Within HSEsol, the (100) face of AgCuNiSn in Ama2, no. 40 (8.7 Å thick film) is found to have a work function of 4.73 eV.